transition-state theory on rev-vdW-DF2//r2SCAN+rVV10 predicts that Mo(CO)6 adsorbed on a full inhibitor layer of 2,2,6,6-tetramethyl-3,5-heptanedione (enol) (bound by Hthd + OH* → C11H19O2* + H2O; 1.4 per nm²) on amorphous SiO2 with 4.1 OH per nm² (1.45 nm² cell) (remark: not checked against measurements; one patch of a glass that a learned potential made; the reference layer relaxed to a lower form; the slab has a lower form; with estimated vibrations) has a log10[k_des,mol (s⁻¹)] at 150 °C of 12.5.